{"compound": "Fe3Pd12Zn", "space_group": "P4/mmm", "method": "r²SCAN", "Fe–Pd nearest-neighbor distance [angstrom]": 2.68, "NN Pd–Pd separation [angstrom]": 2.72, "Pd–Zn nearest-neighbor distance [angstrom]": 2.73}
{"compound": "MnCrWO6", "space_group": "P-1", "method": "r2SCAN+U", "W–O nearest-neighbor distance [angstrom]": 1.86, "Mn–O nearest-neighbor distance [angstrom]": 1.95, "Cr–O nearest-neighbor distance [angstrom]": 1.96}
{"compound": "AgZn₂WO₆", "space_group": "P2₁/c, no. 14", "method": "r²SCAN", "W–O nearest-neighbor distance [angstrom]": 1.90, "Zn–O nearest-neighbor distance [angstrom]": 1.95, "Ag–O nearest-neighbor distance [angstrom]": 2.06}
{"compound": "C4H7KO6", "space_group": "Cc", "method": "r2SCAN+rVV10", "H–O nearest-neighbor distance [angstrom]": 0.98, "H–C nearest-neighbor distance [angstrom]": 1.09, "C–O nearest-neighbor distance [angstrom]": 1.22, "K–O nearest-neighbor distance [angstrom]": 2.65}
{"compound": "Ti₅Al₁₁", "space_group": "P4mm, no. 99", "method": "r²SCAN", "Ti–Al nearest-neighbor distance [angstrom]": 2.74, "NN Al–Al separation [angstrom]": 2.76}
{"compound": "MnAl₂", "space_group": "Cmmm, no. 65", "method": "r²SCAN", "Mn–Al nearest-neighbor distance [angstrom]": 2.64, "NN Al–Al separation [angstrom]": 2.65}
{"compound": "LiCuZrSe₃", "space_group": "P2₁/m, no. 11", "method": "r²SCAN", "Cu–Se nearest-neighbor distance [angstrom]": 2.39, "Zr–Se nearest-neighbor distance [angstrom]": 2.64, "Li–Se nearest-neighbor distance [angstrom]": 2.85}
{"compound": "Ru₂Ir₃Zn", "space_group": "P4/mmm, no. 123", "method": "r²SCAN", "Ru–Ir nearest-neighbor distance [angstrom]": 2.63, "NN Ir–Ir separation [angstrom]": 2.71, "NN Zn–Zn separation [angstrom]": 2.71}